Crystal; Symmetry; Theory; Remark; Energy of mixing ΔE_mix (reference states: ScZr3N and ScHf3N, both in space group Cmcm) [meV atom⁻¹]
ScHf2ZrN; Cmcm, No. 63; LDA (VWN); doubtful: it includes the strain energy of another functional's geometry; -12.58
Sc2Hf5ZrN2; Amm2, No. 38; PBE; -; -6.704